Q: What does rev-vdW-DF2//r2SCAN+rVV10 give for the reaction GeCl2(g) + Cl* → GeCl3* (insertion in a surface bond) at a surface Ge atom on Ge(001) surface with a 2×1 surface unit cell and Cl termination (2.56 nm² simulation cell) (remark: not checked against measurements)?
A: The pre-reaction adsorption energy, negative when bound is -0.29 eV and the E(product) − E(separated reactants) is -0.48 eV.

Task: estimate the HSE06-D3(BJ)//r2SCAN+rVV10 with a ωB97M-V cluster correction result for the etch step (*N)2SiF2 + HCl(g) → (*N)SiClF2 + *NH (HCl breaking the Si-N back bond; once the site has reacted with 1 HF) on β-Si3N4(10-10) (NH2: 4.5 nm⁻², NH: 4.5 nm⁻²) (lateral cell size: 1.32 nm²) (remark: not checked against measurements; a proton is already shared or passed in the adsorbed state).
Answer: initial-state adsorption energy E_ad (negative for binding) -1.19 eV

Q: What does rev-vdW-DF2//r2SCAN+rVV10 give for the reaction O-H* + SiH2Me2 → O-SiHMe2* + H2 (first ligand exchange) on hydroxylated HfO2(-111) of the monoclinic phase, with 2.3 terminal and 2.3 bridging OH groups per nm² (computational cell spanning 1.31 nm^2) (remark: not checked against measurements)?
A: The reactant E_ad (negative for exothermic adsorption) is -0.64 eV and the reaction energy at the best site found, after byproduct desorption and relative to the separated reactants is -1.35 eV.

Q: What does r2SCAN+rVV10 give for the ligand transfer F* + Ga(CH3)3 → CH3* + GaF(CH3)2, which hands CH3 to a top Sn atom (originally bonded to 6 F) on SnF4(001) surface (in-plane supercell area: 1.65 nm2) (remark: not checked against measurements; its electronic state is in doubt)?
A: The binding energy of the reactant on the surface before reaction (negative if bound) is -0.56 eV.

Q: What does r2SCAN+rVV10 give for the etch step (*CH2)SiF(CH3)2 + HF(g) → *CH3 + SiF2(CH3)2(g) (HF breaking the last Si-C back bond) on α-cristobalite SiO2(101) with 4.9 single silanols per nm² (1.63 nm² cell) (remark: not checked against measurements)?
A: The initial-state adsorption energy E_ad (negative for binding) is -0.38 eV, the E_rxn (non-interacting products minus non-interacting reactants) is -1.17 eV, the reaction energy before product desorption (relative to isolated reactants) is -1.59 eV and the desorption energy E_des of the volatile product is 0.42 eV.

Task: estimate the HSE06-D3(BJ)//r2SCAN+rVV10 result for the etch step CH3Cl(g) → CH3 (on 1 O) + Cl (on 2 Zr) (CH3Cl breaking its C-Cl bond) on unmodified (001) face of monoclinic-phase ZrO2 (in-plane supercell area: 1.07 nm2) (remark: not checked against measurements; the surface is metastable, as it has a lower form).
Answer: binding energy of the reactant on the surface before reaction (negative if bound) -0.87 eV and energy of the product relative to the separated reactants -2.11 eV

Q: What does RPBE//r2SCAN+rVV10 give for the ligand transfer O* + SiF4 → O-SiF3* + F*, which hands F to a top Mg atom (originally bonded to 5 O) on (100)-oriented MgO with a clean surface (in-plane supercell area: 1.41 nm2) (remark: not checked against measurements)?
A: The binding energy of the reactant on the surface before reaction (negative if bound) is -0.53 eV.

Task: estimate the RPBE//r2SCAN+rVV10 result for the reaction OH* + MeOH → OMe* + H2O (surface group's replacement) on hydroxylated TiO2 (anatase) (001), 4.7 terminal OH/nm^2 (1.28 nm² simulation cell) (remark: not checked against measurements).
Answer: pre-reaction adsorption energy, negative when bound -0.35 eV, reaction energy with both reactants and products at infinite separation -0.04 eV, energy of the adsorbed products relative to the separated reactants, before desorption 0.41 eV and desorption energy E_des (gaseous product) -0.45 eV